Simulation summary

[GAM] Ta3Nb2 in I4/mmm, neutral antisite niobium on the tantalum sublattice (next to 8 Nb), supercell size: 25 atoms: DOS within ~0.4 eV of E_F = 1.373 states/eV per atom
[HISS+SOC] PdTeO3 in P21/m, two-dimensional (2D) nanosheet, 2-layer: E_vac − E_CBM = 2.83 eV
[vdW-DF-cx] Sr2InSn(1 1 0) slab in Fm-3m, 5.6 Å thick film: work function Φ = 2.93 eV
[HSE06] In3NPAs in Cm, oxygen dopant on a phosphorus site (site 1 of 2), substituted fraction x = 1/6: calculated HOMO-LUMO gap = 0.000 eV